Simulation summary

r2SCAN meta-GGA predicts that a Ga atom (bonded to 4 O; 3.67 Å from the defect) at interstitial H (charge -1; as a hydroxyl; nearest metals Ga at 2.4 Å, Zn at 2.5 Å, In at 3.1 Å, Ga at 3.4 Å and Zn at 3.7 Å) in amorphous InGaZnO_x (In/Ga/Zn molar ratio 1/3/2) (remark: such values missed their lab check; a learned potential made the glass; it may ionize in a larger cell; metals trap two of the electrons, and in HSE06 such forms are almost never as stable as charge +1) has a quadrupole interaction constant C_Q of the ⁷¹Ga nucleus of -10.3 MHz and an asymmetry parameter η of the electric field gradient tensor of 0.47.

r2SCAN meta-GGA predicts that MgO (magnesium monoxide) (space group Fm-3m) (fully relaxed (111)[11-2] shear deformation) (remark: past the first instability in r2SCAN) has a strain perpendicular to the slip plane at a shear strain of 42% of 10.9 %, a strain perpendicular to the slip plane at a shear strain of 45.5% of 12.3 % and a strain perpendicular to the slip plane at a shear strain of 49% of 13.6 %.

HSE06//r2SCAN+rVV10 gives the reaction O(surface) + F2(g) → 2 F(surface) + 1/2 O2(g) on F-substituted anatase TiO$_{2}$(101), with 1.7 O/nm² of the initially bare surface replaced by 2 F per O (cell area 1.16 nm²) (remark: not checked against measurements) a mean energy of reaction for building up this coverage from zero of -4.54 eV.

transition-state theory on ωB97M-V//r2SCAN+rVV10 gives the reaction NH3(g) → NH2* + H* (dissociative adsorption; NH2 goes to the Si atom and H to the Ge atom) at the two atoms of one dimer (bare Si and bare Ge) on Si(001)-(2×1) with all other surface sites capped by H (surface supercell of 2.36 nm²) (remark: r2SCAN+rVV10 missed its lab check on barriers) a log10 k$_{ads}$→TS (k in s⁻¹) at 1000 °C of 8.8.

HSE06 hybrid DFT gives a Ga-site vacancy in alpha-gallium mononitride (net spin moment: 1 μB for charge -2, 0 μB for charge -3) (remark: such energies were too low in their lab check) an E$_{em}$^vert (e⁻ capture, initial q = -2) of 0.36 eV, an E$_{opt}$ (vertical), electron photoionization to the conduction band from charge -3 of 1.56 eV, a vertical emission energy for recombination of a valence band hole with the defect in charge state -3 of 1.65 eV and a vertical photoionization energy for hole emission from charge state -2 of 2.85 eV.

ωB97X-D3(BJ) gives gaseous Rh(chd)⁻ (triplet, anion of: (1,3-cyclohexadiene)rhodium) a Hirshfeld charge on Rh of -0.34 e, a Hirshfeld charge on the 1,3-cyclohexadiene ligand of -0.66 e, a Hirshfeld spin density on Rh of 1.75 and a Hirshfeld spin population on the 1,3-cyclohexadiene ligand of 0.25.

HSE06 on r2SCAN geometries predicts that an In atom (bonded to 5 O; 4.00 Å from the defect) at interstitial H (charge -1; as a hydroxyl; nearest metals In at 2.5 Å, Zn at 2.5 Å, In at 2.6 Å, In at 2.6 Å and Zn at 2.7 Å) in amorphous InGaZnO_x (In/Ga/Zn molar ratio 2/1/1) (remark: such values missed their lab check, which had only other elements; a learned potential made the glass; metals trap two of the electrons, and in HSE06 such forms are almost never as stable as charge +1) has a quadrupole coupling constant C_Q of ¹¹⁵In of 201 MHz.

r2SCAN-D4//PBE0-D3(BJ) predicts that the gas-phase reaction Al(CH3CH(CH2)CH3)I2 → Al(CH3)I2 + CH3CHCH2 (remark: not checked against measurements) has a reaction enthalpy at 298 K of 80.8 kJ mol⁻¹.

HSE06-D3(BJ)//r2SCAN+rVV10 predicts that the reaction O-H* + Mo(PhEt)2 → O-Mo(PhEt)(PhEt·H)* (Mo(PhEt)2 = bis(ethylbenzene)molybdenum) on methylated a-SiO$_{2}$ (SiOCH model) with 2.8 Si-CH$_{3}$ and 1.4 OH per nm² (supercell area of 1.45 nm²) (remark: not checked against measurements; one patch of a glass that a learned potential made; the slab may have a lower form) has a reaction energy from the separated reactants to the adsorbed products of -0.50 eV.

scalar-relativistic r2SCAN predicts that an isolated Se⁰–Ru⁰ atom pair (lowest-energy electronic solution found, vs. two non-interacting atoms) (remark: not checked against measurements) has a pair interaction energy at an interatomic distance of 0.7 Å of 697.9 eV, a pair interaction energy at an interatomic distance of 0.8 Å of 430.4 eV, a pair interaction energy at an interatomic distance of 0.9 Å of 271.2 eV, a pair interaction energy at an interatomic distance of 1 Å of 170.6 eV, a pair interaction energy at an interatomic distance of 1.1 Å of 106.3 eV and a pair interaction energy at an interatomic distance of 1.2 Å of 65.48 eV.

ωB97M-V//ωB97X-D3(BJ) gives gaseous Hf(SiMe3)Cl2 (name: dichloro(trimethylsilyl)hafnium) (remark: not checked against measurements) an AIE (cation rearranges) of 6.07 eV.

RPBE//rev-vdW-DF2 gives SiBr$_{2}$N(CH$_{3}$)$_{2}$(a) → N(CH$_{3}$)$_{2}$(a) + SiBr$_{2}$(a) at the Si-terminated TaSi$_{2}$(10-12) surface an activation energy from the adsorbed reactant of 0.85 eV.